Simulation summary

Task: estimate the hybrid DFT (HSE06) result for the V_{Sr}⁰ defect in SrNiSn₂Ge in I4mm (vs. pure elements, 25 atoms/cell) (remark: doubtful: it includes the strain energy of another functional's geometry).
Answer: formation energy E_f 2.94 eV

Q: What does DFT (r2SCAN) give for the V_{Si}⁰ defect in plutonium disilicide (PuSi₂) in P6/mmm (Pu-rich limit, 36-atom supercell) (remark: not the ground state; doubtful: it includes the strain energy of another functional's geometry)?
A: The formation energy E_f is -1.61 eV.